DFT results

crystal & symmetry & case & functional & result \\
\hline
KZn2ScO4 & R-3m & temperature: 300 & Boltzmann equation in PET-MAD, on a structure that the potential relaxed and DFT didn't & fractional contribution of the wave-like channel to κ$_{ph}$ at T = 300 K from the BTE using a machine-learning potential (MLP) 2.11 %; relative contribution of four-phonon processes to the scattering of heat-carrying modes at 300 K, from the Boltzmann transport equation with a machine-learned potential 7.4 %; phonon MFP at 50% of cumulative κ$_L$ at 300 K from the Boltzmann transport equation with an MLIP 26.6 nm; 300 K lattice thermal conductivity (LTC) along a from the Peierls–Boltzmann equation using a machine-learned potential 17.36 W/(m·K); κ$_{lat}$ along the b axis at 300 K from the phonon Boltzmann equation with a machine-learned potential 17.36 W/(m·K); c-axis κ$_{lat}$ at 300 K from Boltzmann transport with a machine-learned force field 5.32 W/(m·K) \\
V$_2$SiTe$_4$ & #2 & - & r2SCAN+rVV10 & atomic volume 24 Å³ per atom \\
LiBaTe2 & P4/nmm & - & r2SCAN+rVV10 & atomic volume 31 Å³ per atom \\
VW$_3$ & #223 & (111) face & DFT (r2SCAN) & γ$_{surf}$ 3.6 J/m^2 \\
LaNiBi & #216 & - & DFT (r2SCAN) & crystal density 8.96 g/cc; energy above the lowest-energy combination of other phases 115 meV per atom; energy of cohesion 4.38 eV atom⁻¹ \\
MgZnC & #216 & - & DFT (r2SCAN) & atomic volume 12 Å³ per atom \\
YCuPt$_2$O$_6$ & #65 & - & r2SCAN+U & crystal density 8.89 g/cc; energy above the lowest-energy combination of other phases 138 meV per atom; total DOS at the Fermi energy 0.18 per eV per atom \\
Zn(OH)2·H2O & Cc & - & DFT (r2SCAN) & static dielectric constant ε$_0$ 5 \\